First-principles data

MoF6 adsorbed on OH/H2O-terminated GaN(0001), 3 OH and 1 H2O per 4 top Ga atoms, coverage 0.95 per nm², reacted: MoOF6 (with O from the surface, on Ga) / rev-vdW-DF2//r2SCAN+rVV10 (remark: not checked against measurements; the slab has an unscreened polarization field; the surface is metastable, as it has a lower form; other products may be lower) / reactive adsorption energy from the gas (negative if exothermic): -1.71 eV
O2 on GaAs(100)-(2×2) terminated by As-S dimers, coverage 0.78 per nm², reacted: split into 2 × O (on As and Ga), 1 O-O bond opened / rev-vdW-DF2//r2SCAN+rVV10 (remark: not checked against measurements; other products may be lower) / reactive adsorption energy from the gas (negative if exothermic): -3.57 eV
BCl3 adsorbed on a bare amorphous HfO2 slab, coverage 0.84 per nm², reacted: split into BCl2 (on Hf and O) and Cl (on Hf), 1 B-Cl bond opened / HSE06-D3//r2SCAN+rVV10 (remark: not checked against measurements; one small patch, and a learned potential made the glass; other products may be lower) / reactive adsorption energy from the gas (negative if exothermic): -3.53 eV
WF6 on a-Si3N4 with 4.3 F and 4.3 NH per nm², coverage 0.86 per nm², reacted: split into WF5 (on N) and F (on Si), 1 W-F bond opened / RPBE-D3//r2SCAN+rVV10 (remark: not checked against measurements; one small patch, and a learned potential made the glass; the surface is metastable, as it has a lower form; other products may be lower) / reactive adsorption energy from the gas (negative if exothermic): -0.86 eV
Si2H6 adsorption complex on clean Cu(100), coverage 0.99 per nm², reacted: split into 2 × SiH3 (on Cu), 1 Si-Si bond opened / rev-vdW-DF2 (remark: the same calculation in r2SCAN+rVV10 missed its lab check; other products may be lower) / reactive adsorption energy from the gas (negative if exothermic): -1.72 eV